Q: What does DFT-r2SCAN give for an O atom (neighbours Ga at 1.84 Å (which has 4 O), In at 2.05 Å (4 O), In at 2.20 Å (6 O)) in amorphous InGaZnO4 (cooled at 270 K/ps) (defect-free, quenched sample 2) (remark: not checked against measurements; a learned potential made the glass)?
A: The initial-state O 1s binding energy relative to the average for oxygen in the defect-free film is 0.26 eV.